Computed values

Calculations on Cs1 F3 Ra1 (space group No. 161) with HSE06 yield a calculated smallest direct gap of 7.02 eV. Calculations on As4 Ho2 Mg1 Th1 (space group No. 123) with PBEsol yield a PBEsol orientation-averaged coefficient of linear thermal expansion α at 300 K in the full quasiharmonic approximation of 10.9 ×10⁻⁶ K⁻¹ and a fraction of the positive thermal expansion canceled by negative-Grüneisen modes at 300 K (PBEsol) of 4 %. Calculations on Ni1 Sc1 (space group No. 221) with r2SCAN yield an RMS Fermi velocity vF,rms of 6.26 10⁵ m/s. With r2SCAN, we obtain for Hf1 N2 Zn1 (space group No. 156) (gap: HSE06, wavelength: 589, thickness: 500) a calculated EP at the smallest direct gap of 5.71 eV.